DFT results

Li2TaNbFe2Sn2 (P-4m2), 1 + 1 superlattice by DFT (r2SCAN) => conduction-band effective mass 0.44 m_e
MgZrO₃ (No. 161) by hybrid DFT (HSE06) => conduction-band effective mass 1.61 m_e
GeSeS (No. 14), 2:2 superlattice by r2SCAN-L => conduction-band effective mass 0.82 m_e
BeCd₂SSe₂ (No. 44) by optPBE-vdW => conduction-band effective mass 0.14 m_e
2H-CuAlO2 (P63/mmc) by DFT (r2SCAN) => conduction-band effective mass 0.72 m_e
CuSiAsS (No. 160) by SCAN+rVV10 => conduction-band effective mass 0.25 m_e
K2ZrTiO6 (Cm), 1 + 1 superlattice by DFT (PBEsol) => conduction-band effective mass 1.40 m_e
A-type Lu2O3 (P-3m1) by DFT (r2SCAN) => conduction-band effective mass 0.42 m_e
MoWO6 (P3), 1 + 1 superlattice by DFT (PBEsol) => conduction-band effective mass 1.13 m_e
Rb₂SrCaAsP (No. 25), 1:1 superlattice by hybrid DFT (HSE06) => conduction-band effective mass 0.25 m_e
GdInO3 (P3m1), 1 + 1 superlattice by DFT (r2SCAN) => conduction-band effective mass 0.29 m_e
ordered Rb₀.₅K₀.₅O (No. 39), 1:1 superlattice by DFT (PBEsol) => conduction-band effective mass 0.96 m_e
ordered Sn₀.₅Ge₀.₅S₂ (No. 82), 1:1 superlattice by WC => conduction-band effective mass 0.33 m_e
Ag2AlGaO4 (P-3m1), 1 + 1 superlattice by OFR2 => conduction-band effective mass 0.39 m_e
Sc₃InSe₆ (No. 146) by MGGAC => conduction-band effective mass 0.77 m_e
Mg3Cd3Se2Te4 (Cm) by DFT (PBEsol) => conduction-band effective mass 0.11 m_e
ScHBr₂ (No. 194) by vdW-DF-C09 => conduction-band effective mass 1.50 m_e
MgZnC (No. 129), 1:1 superlattice by DFT (LDA) => conduction-band effective mass 0.34 m_e
Nb₂CoIrSi₂ (No. 115), 1:1 superlattice by DFT (PBEsol) (remark: doubtful: two programs disagree under PBEsol) => conduction-band effective mass 0.19 m_e
SiGeSe2S2 (P1), 1 + 1 superlattice by MS-PBEl => conduction-band effective mass 1.23 m_e
Ba₂Sr₂AgAuO₄F₂ (No. 8), 2:2 superlattice by hybrid DFT (HSE06) => conduction-band effective mass 0.97 m_e
Sr2Y2CuAgSeSTe4 (Amm2), 1 + 1 superlattice by DFT (PBEsol) => conduction-band effective mass 0.52 m_e
LaLuV2O8 (P2/c), 2 + 2 superlattice by DFT (r2SCAN) => conduction-band effective mass 1.23 m_e
Ba2H2O2BrCl (P3m1), 1 + 1 superlattice by hybrid DFT (HSE06) => conduction-band effective mass 0.40 m_e